Simulation summary

Ba3Sn2O7 in Cmmm, +2% biaxial strain in the (001) plane; rigid-ion Morse (force field); energy relative to the unstrained structure: 7.437 meV atom⁻¹; direction-averaged in-plane stress σip (positive for tension): 3.766 GPa
GeSb2Te4 in R3m, -1% biaxial strain in the (0001) plane; rev-vdW-DF2; energy relative to the unstrained structure: 1.507 meV atom⁻¹; direction-averaged in-plane stress σip (positive for tension): -0.760 GPa
ZnTaVO6 in P1, +2% biaxial strain in the (001) plane; PBEsol; energy relative to the unstrained structure: 2.899 meV atom⁻¹; direction-averaged in-plane stress σip (positive for tension): 1.611 GPa
BaZrAsPO8 in Cm, -1.6% biaxial strain in the (001) plane; PBEsol; energy relative to the unstrained structure: 2.843 meV atom⁻¹; direction-averaged in-plane stress σip (positive for tension): -1.864 GPa